* Ag3Ca3As2Sb [P31m], gold at the silver position (Au_Ag), sublattice concentration 1/18: HSE06 ΔE_sub -0.08 eV
* VTiMnSe4 [P1], magnesium at the titanium position (Mg_Ti), sublattice concentration 1/4: PET-OMat-S (machine-learned potential) ΔE_sub 0.69 eV